Computed values

At the DFT (r2SCAN) level, vanadium substituting for aluminum in α-aluminum oxide [R-3c, rhombohedral] (charge +2) (remark: such values missed their lab check, which had only other elements) shows a defect-induced change in the 2p binding energy of one aluminum atom 2.7 Å from the center of the defect (initial-state model, relative to the perfect crystal) of 0.86 eV, an initial-state chemical shift of the Al 2p binding energy with respect to the defect-free host, averaged over 3 atoms located 2.9 Å from the center of the defect of 0.92 eV and an initial-state chemical shift of the Al 2p binding energy with respect to the defect-free host, averaged over 2 atoms located 3.3 Å from the center of the defect of 0.85 eV.